First-principles data

Formula & Space group & System & Method & Remark & Total energy with respect to the Pnma structure [meV atom⁻¹] \\
\hline
Ni2In-type CaH2 & P63/mmc & started as P63/mmc & WC & doubtful: it includes the strain energy of another functional's geometry & 44.51 \\
YScO$_3$ (yttrium orthoscandate) & P6$_3$/mmc, hexagonal & - & DFT-PBEsol & - & 20.36 \\
WP (tungsten monophosphide) & I4$_1$md, tetragonal & - & DFT-HSE06 & doubtful: it includes the strain energy of another functional's geometry & 11.99 \\
fluorite-type tin(IV) oxide & - & - & SCAN+rVV10 & - & 92.91 \\
anatase-type zirconium(IV) oxide & I4$_1$/amd, tetragonal & - & PET-OMat-S (machine-learned potential) & - & -99.76 \\